DFT results

With r2SCAN, we obtain for Ta3MoCo3Al (P-6m2) an average DOS within approximately ±0.2 eV of the Fermi level of 0.786 states/eV per atom. Calculations on Sr2ZrTiN4 (P4mm) with HSE06 yield a calculated E_gap of 2.00 eV.